{"formula": "monoclinic magnesium zinc chloride (MgZn₂Cl₆)", "sg": "#12", "case": "biaxial ε_∥ = -1.5%, (001) plane", "xc": "r2SCAN+rVV10", "remark": "doubtful", "m_e* [m_0]": 0.45}